W4AlC [I422, #97]; DFT (r2SCAN) (remark: doubtful: the cell and its end members may not have kept one structure); E_mix (ref. W2Al and W2C, both I4/mcm) 184.2 meV/atom